First-principles data

[LAK with a full core hole on r2SCAN geometries] a-InGaZnO4 cooled at a rate of 3 × 10¹² K/s, O atom (neighbours Zn at 1.91 Å (which has 4 O), Zn at 1.97 Å (4 O), In at 2.02 Å (6 O)), quenched configuration 2, free of defects, after an energy-lowering rearrangement, broadening width 1 eV, measured ZnO peak used as the energy calibration standard (remark: such values missed their lab check; a learned potential made the glass): E_onset (O K-edge, σ = 0.25 Mb) = 531.48 eV, O K-edge XAS intensity-weighted average energy (IWAE, 528–548 eV) = 538.48 eV, O K-edge XAS peak position (1st of 5 peaks) = 533.9 eV, O K-edge NEXAFS peak energy (2nd peak out of 5) = 536.9 eV, hν at O K-edge XAS peak 3 of 5 = 538.7 eV, photon energy of the 4th of 5 absorption maxima at the oxygen K edge = 542.7 eV
[r2SCAN with a full core hole] amorphous Ga-Zn-O with Ga:Zn = 1:5, O atom (of those within 4 Å) whose 1s level changes most at an O vacancy (charge +2) (remark: such values missed their lab check; a learned potential made the glass; some sites include a lasting rearrangement of the glass): mean O K-edge absorption onset over the 3 sites bonded to 3 Zn (cross-section threshold 0.25 Mb, 1 eV broadening, calibrated to the measured ZnO peak) = 531.37 eV, mean O K-edge absorption onset over the 7 sites bonded to 4 Zn (cross-section threshold 0.25 Mb, 1 eV broadening, calibrated to the measured ZnO peak) = 531.98 eV, normalized first moment of the O K-edge absorption spectrum over 528–548 eV (1 eV broadening, calibrated to the measured ZnO peak, 29-site average) = 538.66 eV, spectral centre of mass of the O K-edge absorption (528 to 548 eV, 1 eV smearing, calibrated using the measured peak of ZnO, minimum among 29 sites) = 538.31 eV, centre of gravity of the oxygen K-edge X-ray absorption from 528 to 548 eV, with 1 eV broadening and the energy scale set by the measured ZnO peak, largest of 29 site values = 539.04 eV, site-to-site scatter of the normalized first moment of the O K-edge absorption spectrum (1σ, 29 sites) = 0.18 eV
[LAK with a full core hole on r2SCAN geometries] amorphous In-Ga-O with In:Ga = 1:5, random O atom, in the absence of defects (remark: such values missed their lab check; a learned potential made the glass): 64-site average of the O K-shell photoabsorption threshold E_th (0.25 Mb crossing, 1 eV smearing, calibrated to the experimental ZnO peak position) = 532.55 eV, minimum O K-edge absorption onset over 64 sites (cross-section threshold 0.25 Mb, 1 eV broadening, calibrated to the measured ZnO peak) = 530.79 eV, onset energy E_onset of the O K absorption edge at 0.25 Mb (largest of 64 site values, 1 eV broadening, calibrated against the measured ZnO peak) = 533.19 eV, variability (1 SD) of the O K-edge absorption threshold across 64 sites = 0.49 eV, mean O K-edge absorption onset over the 37 sites bonded to 3 Ga (cross-section threshold 0.25 Mb, 1 eV broadening, calibrated to the measured ZnO peak) = 532.74 eV, O K-edge absorption onset averaged over the 21 sites bonded to 1 In and 2 Ga (0.25 Mb threshold, 1 eV broadening, calibrated to the measured ZnO peak) = 532.33 eV
[r2SCAN with a full core hole] amorphous Ga-Zn-O with Ga:Zn = 1:2, O atom (neighbours Ga at 1.83 Å (which has 4 O), Ga at 1.89 Å (4 O), Zn at 1.93 Å (4 O)), sample 3, generated by quenching, no defect introduced, smeared by 1 eV, energy axis anchored to the peak position measured for ZnO (remark: such values missed their lab check; a learned potential made the glass): E_onset (O K-edge, σ = 0.25 Mb) = 532.39 eV, O K-edge XAS intensity-weighted average energy (IWAE, 528–548 eV) = 538.88 eV, O K-edge XAS peak position (1st of 3 peaks) = 534.2 eV, O K-edge NEXAFS peak energy (2nd peak out of 3) = 537.0 eV, hν at O K-edge XAS peak 3 of 3 = 543.3 eV